near-interfacial N_i defect in a SiO2/Si3N4 stack, in a-SiO2, 1.1 Å from interface 2, nearest neighbours 1 N + 1 Si (q = +1) and 3 Si (q = -3) / DFT-HSE06 (remark: one site in one model; a metastable level; includes a wider rearrangement of the stack; the defect moves or rebonds away from this site; not converged with the cell's size; an unsure charge correction; this method missed its lab check) / (-2/-3) charge transition level above the a-Si3N4 VBM 2.15 eV / (-2/-3) charge transition level below the CBM of amorphous Si3N4 2.30 eV / (-2/-3) charge transition level above the a-SiO2 VBM 4.48 eV / (-2/-3) charge transition level below the CBM of amorphous SiO2 2.99 eV